Simulation summary

Task: estimate the r²SCAN+rVV10//rev-vdW-DF2 result for the H-elimination step cyclo[CH2CH2CH2CH2CHCH]* → cyclo[CH2CH2CH2CHCHCH]* + H* on a RuAl(110) slab with Al/Ru termination (remark: not checked against measurements; the slab's lower magnetic state isn't used).
Answer: reaction energy E_rxn, non-interacting separate adsorbates -0.63 eV

Task: estimate the r²SCAN-D4//ωB97X-D3(BJ) result for the gas-phase insertion HfI4 + SiHCl → Hf(SiHClI)I3 (remark: the same calculation in ωB97M-V missed its lab check on transition metals' reaction enthalpies; the bond is only partly broken in the product).
Answer: reaction enthalpy ΔHr (298 K) -116.7 kJ/mol

Task: estimate the r²SCAN with half a core hole result for an O atom (neighbours Ga at 1.87 Å (which has 4 O), Zn at 2.09 Å (4 O), In at 2.15 Å (5 O), In at 2.27 Å (6 O); 2.25 Å from the defect) at an O vacancy (charge +2; the missing O was bonded to 2 In, 1 Ga and 1 Zn; nearest metals In at 2.0 Å, Zn at 2.1 Å, Ga at 2.3 Å, In at 2.8 Å and In at 2.8 Å) in a-InGaZnO4 obtained at a quenching rate of 3 K ps⁻¹ (1 eV broadening, energy scale calibrated to ZnO's measured peak) (remark: such values missed their lab check; a learned potential made the glass; includes a lasting rearrangement of the glass).
Answer: O K-edge absorption threshold (taken at a cross-section of 0.25 Mb) 531.95 eV, center of gravity of the O K-edge absorption from 528 to 548 eV 538.72 eV, energy of the 1st of 2 peaks in the oxygen K-edge X-ray absorption spectrum 535.3 eV and energy of the 2nd of 2 maxima in the oxygen K-edge X-ray absorption spectrum 538.4 eV

Task: estimate the ωB97M-V/SMD//B3LYP-D4 result for the second transition state in the aqueous oxidation of the Ga-P bond of Ga(OH)2(H2O)-PH2 (a cluster model of GaP) by H2O2 (4 further explicit waters, etchant at 1 mol/L, multistep oxidation; at this point: 2 H transfers).
Answer: Wiberg bond order between the central Ga and the leaving P 0.77, intrinsic atomic orbital (IAO) charge on the Ga center 1.15 e and leaving-phosphorus IAO charge 0.04 e

Task: estimate the r²SCAN result for a C_{As}-Te_{As} pair in zinc-blende gallium monoarsenide [F-43m, No. 216] (charge 0, Cs symmetry, local vibrational mode: the 3rd highest of 3, mainly a stretch of Ga-C).
Answer: harmonic isotope shift ν(¹³C) − ν(¹²C) for substitution of the defect C atom -20.4 1/cm

Task: estimate the HSE result for an O vacancy near the interface of GeO2 on Ge(001) (2.7 Å into the amorphous GeO2 from interface 1, at a site bonded to 2 Ge, Fermi level at the VBM of Ge, against O2 molecules) (remark: one site in one model; not checked against measurements).
Answer: defect formation energy E_f for q = 0 3.43 eV

Task: estimate the r²SCAN+rVV10 result for the band of the Si-O stretch of OH bonded to Si (mixed with the motion of the slab's own bonds; bend of OH bonded to Si; one mode per cell) at the reacting site before the step O-Hf(C5H5)(NMe2)(OH)* + H2O → O-Hf(C5H5)(OH)2* + HNMe2 (earlier: HfCp(NMe2)3 binds at O-H and loses NMe2 as HNMe2, then H2O replaces the grafted group's NMe2 with OH, releasing HNMe2) on (101) surface of α-cristobalite SiO2 with 4.9 Q³ silanols/nm² (1.6 nm² cell).
Answer: ⟨d⟩ of the stretching bonds 1.630 Å, Cartesian interatomic force constant along the bond 26.0 eV/Å² and weight of the assigned motion in the band 61 %

Task: estimate the TASK on r²SCAN geometries result for wz-CdSe (P6_3mc) with 1.39% Al substitution on the Cd sublattice, 2.4×10²⁰ cm⁻³ (periodic array of neutral dopants, at the undoped r2SCAN+rVV10 lattice, no spin-orbit coupling) (remark: not checked against measurements).
Answer: free-electron count per dopant 1